Computed values

Rb2SiH6 in Fm-3m, ε_biax = -2% in the (111) plane | DFT (r2SCAN) | hole effective mass (harmonic mean over directions) 1.422 mₑ | energy relative to the unstrained structure 1.726 meV per atom | average in-plane stress (σxx + σyy)/2 (tensile > 0) -0.848 GPa
Tl2CdSiS4 in I-42m, cell parameters taken from Tl2CdGeS4 | GLLB-SC | hole effective mass (harmonic mean over directions) 0.942 mₑ
C8H20Cu2I2N4S4 in P-1, external pressure of 2 GPa | HSE06+D3(BJ) (remark: doubtful) | hole effective mass (harmonic mean over directions) 4.397 mₑ
RbK2Tl3I6 in C2/m | DFT (PBEsol) | hole effective mass (harmonic mean over directions) 1.111 mₑ
Ba2SeH2 in I4/mmm, -0.8% [100] uniaxial strain | hybrid DFT (HSE06) (remark: doubtful: two programs disagree under PBEsol) | hole effective mass (harmonic mean over directions) 2.062 mₑ
Zr4IrRh3As4 in P-43m | DFT (PBEsol) | hole effective mass (harmonic mean over directions) 0.347 mₑ | G_Hill 64.06 GPa | VRH Young's modulus 170.2 GPa | single-crystal elastic constant C11 233.7 GPa | single-crystal elastic constant C12 131.7 GPa
hexagonal delafossite YCuO2, ε_biax = -1.5% in the (0001) plane | DFT (PBEsol) (remark: doubtful) | hole effective mass (harmonic mean over directions) 1.643 mₑ
Sr2GeS3 in C2/c, cell parameters taken from Sr2SnS3 | DFT (PBEsol) | hole effective mass (harmonic mean over directions) 1.268 mₑ
LiCu2InTiSe4 in P-42m | hybrid DFT (HSE06) (remark: doubtful) | hole effective mass (harmonic mean over directions) 0.758 mₑ
ordered Ga0.6Al0.4P0.8As0.2 in R3m, ε_biax = +0.5% in the (0001) plane | DFT (r2SCAN) | hole effective mass (harmonic mean over directions) 0.263 mₑ
Cd3S2Te in Cm, ε_biax = +3% in the (001) plane | DFT (r2SCAN) | hole effective mass (harmonic mean over directions) 0.321 mₑ | energy relative to the unstrained structure 12.78 meV per atom | average in-plane stress (σxx + σyy)/2 (tensile > 0) 2.490 GPa
Cd3BeSSe3 in P3m1 | DFT (r2SCAN) | hole effective mass (harmonic mean over directions) 0.345 mₑ | single-crystal elastic constant C11 -3.45 GPa | single-crystal elastic constant C12 114.0 GPa | single-crystal elastic constant C13 42.82 GPa | single-crystal elastic constant C33 121.1 GPa
LaTaN2O in P3221 | DFT (r2SCAN) | hole effective mass (harmonic mean over directions) 1.129 mₑ | median photon energy hν for optical transitions 5.318 eV | E − E(Fmmm) -32.23 meV per atom
C3H9ISn in P21/m | rVV10 (remark: doubtful) | hole effective mass (harmonic mean over directions) 2.936 mₑ
CaPb4Te5 in I4/m | DFT (PBEsol) | hole effective mass (harmonic mean over directions) 0.186 mₑ | median photon energy hν for optical transitions 2.224 eV
ordered Mg2Cd0.5Hg0.5BeSe4 in Pm | DFT (r2SCAN) | hole effective mass (harmonic mean over directions) 0.432 mₑ
In2Ga4SeS5 in Cm, +1.8% shear, axes [010] and [100] | rev-vdW-DF2 | hole effective mass (harmonic mean over directions) 0.288 mₑ | energy relative to the unstrained structure 0.384 meV per atom | σ_shear 0.283 GPa
dilithium oxide (Li2O) in Pnma, ε_biax = +3% in the (100) plane | DFT (PBEsol) | hole effective mass (harmonic mean over directions) 1.514 mₑ | energy relative to the unstrained structure 5.634 meV per atom | average in-plane stress (σxx + σyy)/2 (tensile > 0) 4.266 GPa
ordered CsMg0.5Zn0.5P in P-4m2 | HLE17 (remark: doubtful) | hole effective mass (harmonic mean over directions) 0.572 mₑ
AgGaO2 in Pna21, -0.5% biaxial strain in the (100) plane | DFT (r2SCAN) (remark: doubtful) | hole effective mass (harmonic mean over directions) 5.832 mₑ
Cd5Mg2Te7 in R3m, ε = -2.4% along [0001], all other strain components zero | DFT (r2SCAN) | hole effective mass (harmonic mean over directions) 0.315 mₑ | energy relative to the unstrained structure 4.503 meV per atom | uniaxial stress (+ tensile, − compressive) -1.599 GPa
ordered InSe0.5S0.5 in R3m | PBEsol+D3 | hole effective mass (harmonic mean over directions) 0.137 mₑ | G_Hill 17.46 GPa | VRH Young's modulus 44.96 GPa | single-crystal elastic constant C11 72.65 GPa | single-crystal elastic constant C12 26.37 GPa
NbVO5 in Cc, +1% [010] uniaxial strain | DFT (PBEsol) | hole effective mass (harmonic mean over directions) 2.502 mₑ | energy relative to the unstrained structure 0.386 meV per atom | uniaxial stress (+ tensile, − compressive) 1.471 GPa
Ca3YNP2 in Immm, cell parameters taken from Ca3LaNP2 | r²SCAN+rVV10 | hole effective mass (harmonic mean over directions) 0.287 mₑ
C6H2B2Cl2O4 in P-1, at 2 GPa | TASK (remark: doubtful) | hole effective mass (harmonic mean over directions) 1.586 mₑ
C18H14O2Se2 in P-1, ε_biax = +0.75% in the (010) plane | rVV10 (remark: doubtful) | hole effective mass (harmonic mean over directions) 1.600 mₑ
Na3Mn2BiO6 in C2 | DFT (PBEsol) (remark: doubtful) | hole effective mass (harmonic mean over directions) 1.834 mₑ
sodium metagallate (NaGaO2) in R-3m, cell parameters taken from AgGaO2 | DFT (PBEsol) (remark: doubtful) | hole effective mass (harmonic mean over directions) 1.233 mₑ
K2SrPbI6 in Fm-3m | DFT (r2SCAN) (remark: doubtful) | hole effective mass (harmonic mean over directions) 0.939 mₑ
ordered Mg0.4Cd0.6S0.8Se0.2 in Imm2, cell parameters taken from Mg2Zn3S4Se | DFT (PBEsol) | hole effective mass (harmonic mean over directions) 0.442 mₑ
HfH2S2 in C2/m, cell parameters taken from HfH2Se2 | rev-vdW-DF2 (remark: doubtful) | hole effective mass (harmonic mean over directions) 0.402 mₑ
LaAg2BiO2Se2 in P4mm | DFT (r2SCAN) | hole effective mass (harmonic mean over directions) 0.694 mₑ